Calculated properties

We ran PET-MAD-S 1.6 (machine-learned potential) on the (110) surface of BaAgAlH6 (space group F-43m) (8.1 Å film) and found that its surface energy γ is 0.39 J m⁻². When Ti$_{3}$Nb$_{2}$C$_{4}$ (001) (space group C2/m) (6.5 Å film) is calculated with N12 (remark: doubtful: it includes the strain energy of another functional's geometry), the surface energy γ is 2.65 J m⁻². We ran GGA-PBEsol on SrRuIrGa$_{2}$ (100) (space group I-4m2) (6.4 Å film) and found that its surface energy γ is 1.62 J m⁻². When NbFeGe (010) (space group Pnma) (5.7 Å film) is calculated with r²SCAN (remark: doubtful: a missing or small moment may come from starting with too little spin, or none), the surface energy γ is 2.48 J m⁻².